Calculated properties

RbRhTe2 (rubidium rhodium telluride) [R-3m]
functional: r²SCAN+rVV10
formation energy from the elements: -0.72 eV per atom

K4H3(OH) [R3m]
functional: rev-vdW-DF2
formation energy from the elements: -0.65 eV per atom

Li3Sc3Ge2As [P-62m]
functional: r²SCAN
formation energy from the elements: -0.85 eV per atom

CuSi4P3 [R3m]
functional: HSE06
formation energy from the elements: -0.11 eV per atom